Simulation summary

formula  symmetry  case  experiment  functional  remark  result
trigonal Co2RhRu  P3m1, No. 156  under biaxial strain of +1.5% in the (0001) plane  -  rSCAN  -  density of states N(E) averaged over approximately E_F ± 0.2 eV 1.039 states/eV per atom; average Fermi velocity 3.436 10⁵ m/s; spin polarization ratio near the Fermi energy -18.70 %; largest single-site spin moment (m_max) 1.943 μ_B
cubic perovskite strontium cobaltite  -  under biaxial strain of -0.5% in the (001) plane  SrCoO3 (cubic perovskite, Pm-3m): ordered moment = 2.5 μB (single crystal, for Co, high-pressure synthesis)  DFT (PBEsol)  -  density of states N(E) averaged over approximately E_F ± 0.2 eV 0.665 states/eV per atom; spin polarization ratio near the Fermi energy -74.66 %; largest single-site spin moment (m_max) 1.767 μ_B; E(ε) − E(0) 0.490 meV/atom; mean in-plane normal stress in the tension-positive convention -1.272 GPa
monoclinic GeSiTi2  C2/m, No. 12  -3.6% biaxial strain parallel to (010), zero out-of-plane strain  -  WC  -  density of states N(E) averaged over approximately E_F ± 0.2 eV 0.467 states/eV per atom
LaGdCuO4  I4mm  -  -  DFT (PBE)  doubtful  density of states N(E) averaged over approximately E_F ± 0.2 eV 0.118 states/eV per atom; spin polarization ratio near the Fermi energy 10.08 %